## Er₃CeCs₃Se₈ (R3̄m, #166)
r²SCAN+rVV10 results
ΔE_f: -2.0 eV atom⁻¹

## Sn₈InBa₃ (P3m1, #156)
r2SCAN results
ΔE_f: -0.4 eV atom⁻¹

## Pt₂Sr (Fd3̄m, #227)
r2SCAN results
ΔE_f: -0.9 eV atom⁻¹

## Cs3Y2USe6 (C2/m)
r²SCAN+rVV10 results
ΔE_f: -1.9 eV atom⁻¹

## Tl₃Mg₅Rb₂ (I4/mmm, #139)
r2SCAN results
ΔE_f: -0.1 eV atom⁻¹

## SrEuI4 (P2/m)
r²SCAN+rVV10 results
ΔE_f: -1.9 eV atom⁻¹

## TaYbLi₂F₈ (I4̄, #82)
r2SCAN results
ΔE_f: -3.5 eV atom⁻¹

## Al₂Ga₂NiY (Cmcm, #63)
r2SCAN results
ΔE_f: -0.6 eV atom⁻¹

## IrTb₇Br₁₂ (R3̄, #148)
r²SCAN+rVV10 results
ΔE_f: -1.9 eV atom⁻¹

## Cr₂NiRbO₈ (P3̄, #147)
r²SCAN+U results
ΔE_f: -1.6 eV atom⁻¹

## Zr₂GeSiTe₂ (P4̄m2, #115)
r²SCAN+rVV10 results
ΔE_f: -0.9 eV atom⁻¹

## RhPtZnAl (F-43m)
r2SCAN results
ΔE_f: -0.9 eV atom⁻¹

## ZnRu₂Cr (P4/mmm, #123)
r2SCAN results
ΔE_f: 0.0 eV atom⁻¹

## Ga₂Te₂S (Cc, #9)
r²SCAN+rVV10 results
ΔE_f: -0.5 eV atom⁻¹

## Au₅Cu₂Si (Cmcm, #63)
r2SCAN results
ΔE_f: 0.0 eV atom⁻¹

## AgBa₂S₂I₂ (I4/mmm, #139)
r²SCAN+rVV10 results
ΔE_f: -1.7 eV atom⁻¹